Simulation summary

Q: What does r2SCAN meta-GGA give for orthorhombic Pd5Al3 in Pbam, #55?
A: The net moment is 0.00 μB/atom.

Task: estimate the r²SCAN+D4 result for rhombohedral Li2IBr in R-3m, #166.
Answer: net moment 0.00 μB/atom

Q: What does GGA-PBEsol give for tetragonal CaYPd4Au2 in I4/mmm, #139?
A: The net moment is 0.00 μB/atom.

Q: What does r2SCAN meta-GGA give for Ti2VRe6Al3 in Immm?
A: The net moment is 0.00 μB/atom.

Task: estimate the optB86b-vdW result for monoclinic thallium antimony sulfide in C2/c, #15.
Answer: net moment 0.00 μB/atom

Q: What does GGA-PBEsol give for PaSb in Fm-3m?
A: The net moment is 0.00 μB/atom.

Q: What does r²SCAN+rVV10 give for trigonal mercuric iodate in P3, #143?
A: The net moment is 0.00 μB/atom.

Q: What does r²SCAN+rVV10 give for monoclinic CaMgSi2P4 in C2, #5?
A: The net moment is 0.00 μB/atom.

Q: What does r²SCANh give for rhombohedral NaSbP2S6 in R3, #146?
A: The net moment is 0.00 μB/atom.

Q: What does r2SCAN meta-GGA give for α-barium dichromate?
A: The net moment is 0.00 μB/atom.

Q: What does rev-vdW-DF2 give for trigonal ScSCl in P3m1, #156?
A: The net moment is 0.00 μB/atom.

Task: estimate the r2SCAN meta-GGA result for tetragonal Li2In3 in P4/m, #83.
Answer: net moment 0.00 μB/atom

Task: estimate the HSE06 hybrid DFT result for cubic Ca3SnS4 in Pm-3m, #221.
Answer: net moment 0.00 μB/atom

Q: What does r²SCAN+rVV10 give for Cs2SrBr4 in I-42d?
A: The net moment is 0.00 μB/atom.

Q: What does GGA-PBEsol give for hexagonal Zr3Nb2Ga3 in P6_3/mcm, #193?
A: The net moment is 0.00 μB/atom.

Task: estimate the r²SCAN+rVV10 result for cubic LaIrAs in P2_13, #198.
Answer: net moment 0.00 μB/atom

Task: estimate the r2SCAN meta-GGA result for Ra4AuHg2Tl in R-3m.
Answer: net moment 0.00 μB/atom

Q: What does r²SCAN+rVV10 give for Rb3Sn2Br9 in P3m1?
A: The net moment is 0.00 μB/atom.

Task: estimate the GGA-PBEsol result for HfSiSe in P4/nmm.
Answer: net moment 0.00 μB/atom

Task: estimate the r²SCAN+rVV10 result for orthorhombic La3Ir2C2Sb in Pmmm, #47.
Answer: net moment 0.00 μB/atom

Q: What does r2SCAN meta-GGA give for tetragonal Be2PtSe3 in P-4m2, #115?
A: The net moment is 0.00 μB/atom.

Task: estimate the r2SCAN meta-GGA result for tetragonal Sc2TcAu in P4/mmm, #123.
Answer: net moment 0.00 μB/atom

Task: estimate the r2SCAN meta-GGA result for orthorhombic La2NI2Cl in Ibam, #72.
Answer: net moment 0.00 μB/atom

Q: What does r²SCAN+rVV10 give for cubic NaTaKr2Cl6 in Fm-3m, #225?
A: The net moment is 0.00 μB/atom.